crystal & case & theory & remark & calculated harmonic O-H stretch frequency [cm⁻¹] & O–H distance [Å] & Bader net charge on hydrogen [e] \\
\hline
interstitial hydrogen in amorphous InGaZnO₄ & charge +1, hydroxyl O bonded to Ga at 2.02 Å and In at 2.28 and 2.33 Å, next O at 1.8 Å from H & r2SCAN & a learned potential made the glass; this method's wavenumbers just missed their lab check & 3372 & 0.983 & 0.61 \\